First-principles data

crystal  space group  case  theory  remark  result  measured
Ho3Sc2Al4  #193  -  DFT-r2SCAN  -  bulk modulus 66 GPa  -
Mn2PdO6  #62  -  r2SCAN+U  -  magnetic moment 0.00 μB per atom  -
Y2Rh2O7  Fd-3m  -  revTPSS  -  volume 11.8 Å³ per atom  -
MnAu7  #225  -  DFT-r2SCAN  -  density 17.13 g/cm³; energy above competing phases 43 meV/atom; cohesive energy 3.48 eV/atom  -
Cs5TlSc2(BO3)4  #1  -  DFT-r2SCAN  -  volume 19.4 Å³ per atom  -
Sr3Ag8TiNb3O13  P4/nmm  -  r2SCAN+rVV10  -  calculated band gap 0.00 eV  -
iron aluminate (FeAl2O4)  #141  temperature: 300  r2SCAN+U  without scattering by spins  lattice thermal conductivity in its best direction at 300 K by the Boltzmann equation in r2SCAN+U 15.49 W/(m K); mean lattice thermal conductivity with one isotope of each element at 300 K by the Boltzmann equation in r2SCAN+U 14.91 W/(m K); lattice thermal conductivity along a at 300 K by the Boltzmann equation in r2SCAN+U 15.49 W/(m K); lattice thermal conductivity along b at 300 K by the Boltzmann equation in r2SCAN+U 15.49 W/(m K); lattice thermal conductivity along c at 300 K by the Boltzmann equation in r2SCAN+U 13.59 W/(m K)  -
lithium telluride (Li2Te)  #129  -  DFT-HSE06  -  calculated least direct gap 3.09 eV; calculated band gap with spin-orbit coupling 2.46 eV; density 3.69 g/cm³; energy above competing phases 59 meV/atom  Li2Te (fluorite, Fm-3m): density = 3.39 g/cm³ (X-ray)
ThReCo  #74  -  DFT-r2SCAN  -  density 14.40 g/cm³; energy above competing phases 49 meV/atom; cohesive energy 6.14 eV/atom; states at Fermi level 0.70 per eV per atom  -
FeGa2Al  #113  -  DFT-r2SCAN  -  formation energy -0.15 eV per atom  -
InSnS2  #166  -  r2SCAN+rVV10  -  volume 23.0 Å³ per atom  -
nitryl fluoride (NO2F)  #63  (221)-oriented surface  r2SCAN+rVV10  -  surface energy 0.11 J/m²  -
GeSiB38As38(10-11) slab  #1  -  DFT-r2SCAN  may be polar  surface energy 1.70 J/m²  -
LaGdCuTiO6  #11  -  r2SCAN+U  -  magnetic moment 0.00 μB per atom  -
TaB  Cmcm  (111) surface  DFT-r2SCAN  -  work function 4.33 eV  TaB (Cmcm): work function = 2.9 eV
RhIr2V3O12  Imm2  -  r2SCAN+U  -  bulk modulus 110 GPa  -